First-principles data

Formula; Functional; Remark; Energy of the highest occupied state relative to the bulk valence-band top [eV]; Lowest unoccupied level relative to the bulk conduction band minimum [eV]
Σ11 (332)[1-10] symmetric tilt grain boundary in diamond-cubic Si; DFT (r2SCAN); "from thin grains and few k-points, so it can be tenths of an eV off; may depend on the cell's size"; -0.06; -0.03
(110) TB in monoclinic HfO2; DFT (PBEsol); "from thin grains and few k-points, so it can be tenths of an eV off; a lower structure may exist"; 0.04; 0.29